Computed values

According to r2SCAN+U, monoclinic Co2O8Te3 (space group No. 15) (at T = 600 K) has a median mean free path Λ of thermal energy carriers of 10 nm, a median heat-carrier speed of 2.1 km s⁻¹ and a median lifetime of the phonons responsible for heat conduction of 4.3 ps. At the r2SCAN + spin-orbit coupling level, tetragonal ErS2 (space group No. 129) (remark: The undoped crystal's own electrons and holes change the coefficient by 10 μV/K or more up to 10²⁰ per cm³ at 300 K, up to 10²¹ at 600 K and up to 10²¹ at 900 K, and the second set's often at heavier doping and lower temperature too. Those values hang on the overlap, and on giving electrons and holes the same relaxation time. r2SCAN can close a real gap) shows an undoped conductivity σ along lattice vector a divided by scattering time τ at 300 K of 940 ×10¹⁸ per Ω m s, an undoped conductivity σ along lattice vector a divided by scattering time τ at 600 K of 940 ×10¹⁸ per Ω m s, an undoped conductivity σ along lattice vector a divided by scattering time τ at 900 K of 940 ×10¹⁸ per Ω m s, an intrinsic electrical conductivity in the c direction divided by the relaxation time at 300 K of 1.9 ×10¹⁸ per Ω m s, an intrinsic electrical conductivity in the c direction divided by the relaxation time at 600 K of 1.9 ×10¹⁸ per Ω m s and an intrinsic electrical conductivity in the c direction divided by the relaxation time at 900 K of 2.0 ×10¹⁸ per Ω m s. According to r2SCAN, hexagonal IO6PbRb (space group No. 182) (remark: without LO-TO splitting) has a top zone-centre optical mode of 674 cm-1. According to HSE06 + spin-orbit coupling, electron carriers in rhombohedral AgBiS8Y4 (space group No. 160) has a 600 K Seebeck coefficient when doped to 1e+18 carriers per cubic centimeter of -625 uV/K, a 600 K Seebeck coefficient when doped to 1e+19 carriers per cubic centimeter of -427 uV/K, a 600 K Seebeck coefficient when doped to 1e+20 carriers per cubic centimeter of -240 uV/K and a 600 K Seebeck coefficient when doped to 1e+21 carriers per cubic centimeter of -91 uV/K. According to PBEsol + spin-orbit coupling, tetragonal IrNiTiZn (space group No. 119) has a phonon energy at 50% accumulation of the 77 K electrical resistivity of 12 meV. According to r2SCAN, orthorhombic F3OSb (space group No. 19) (at T = 300 K) has a cubic anharmonic force as a percentage of the harmonic force at classical thermal displacements of 16, a four-phonon percentage of the total scattering rate of heat-carrying phonons of 18 and a percent of lattice heat conduction due to interband phonon tunneling of 17. According to r2SCAN, rhombohedral Cr4S3Se3 (space group No. 146) (at T = 300 K) has a κ_lat (a axis) of 10 W/(m K), a b-axis lattice thermal conductivity of 10 W/(m K) and a c-axis phonon thermal conductivity kph of 6.9 W/(m K). At the r2SCAN level, orthorhombic AgCaMg (space group No. 62) shows an avg. on-site spring constant k of Ca of 50 N/m, an avg. on-site spring constant k of Mg of 52 N/m and an avg. on-site spring constant k of Ag of 46 N/m. At the r2SCAN + spin-orbit coupling level, hole transport in pyrite-type As2Ni (space group No. 205) (remark: The undoped crystal's own electrons and holes change the coefficient by 10 μV/K or more up to 10²¹ per cm³ at 300 K, up to 10²¹ at 600 K and up to 10²¹ at 900 K, and the second set's often at heavier doping and lower temperature too. Those values hang on the overlap, and on giving electrons and holes the same relaxation time. r2SCAN can close a real gap. HSE06 gives these bands no gap) shows a 300 K Seebeck coefficient when doped to 1e+18 carriers per cubic centimeter of 28 uV/K, a 300 K Seebeck coefficient when doped to 1e+19 carriers per cubic centimeter of 28 uV/K, a 300 K Seebeck coefficient when doped to 1e+20 carriers per cubic centimeter of 28 uV/K and a 300 K Seebeck coefficient when doped to 1e+21 carriers per cubic centimeter of 30 uV/K. At the r2SCAN+rVV10 level, monoclinic Br6Nd4S3 (space group No. 15) (remark: without LO-TO splitting) shows a top zone-centre optical mode of 320 cm-1. At the r2SCAN level, orthorhombic GaNOZn (space group No. 26) (at T = 300 K) shows a κL along a in a single 100 nm grain of 18 W/(m K), an intragrain lattice thermal conductivity along b for a grain size of 100 nm of 12 W/(m K) and an intragranular κ_lat along the c axis (grain size 100 nm) of 16 W/(m K). At the r2SCAN level, monoclinic AgInO5Se (space group No. 15) (remark: has imaginary modes) shows a high-frequency relative permittivity of 3.75, a real part of the refractive index of 1.94, a birefringence of 0.073, a normal-incidence reflectivity from ε∞ of 0.102, an electronic contribution to the polarizability of 12.9 Å³ per formula unit and a highest infrared-active longitudinal optical mode frequency of 885 cm-1. According to r2SCAN+U and HSE06, rhombohedral C2MgO6V (space group No. 148) has a high-frequency relative permittivity of 2.95, an ionic part of the relative permittivity of 2.99, a real part of the refractive index of 1.72, a birefringence of 0.206, a normal-incidence reflectivity from ε∞ of 0.070 and an electronic contribution to the polarizability of 8.98 Å³ per formula unit. At the r2SCAN+rVV10 level, cubic Pb7SnTe8 (space group No. 225) shows an average vibrational frequency of the lead atoms of 54 cm-1, an average vibrational frequency of the tin atoms of 66 cm-1 and an average vibrational frequency of the tellurium atoms of 84 cm-1. At the r2SCAN+rVV10 level, triclinic C10H8MnN6O4S2 (space group No. 2) (remark: without LO-TO splitting) shows a top zone-centre optical mode of 3232 cm-1. According to r2SCAN, monoclinic Mg3O8Ta2 (space group No. 15) (at T = 300 K) has a κ_lat (a axis) of 6.0 W/(m K), a b-axis lattice thermal conductivity of 5.0 W/(m K) and a c-axis phonon thermal conductivity kph of 5.1 W/(m K).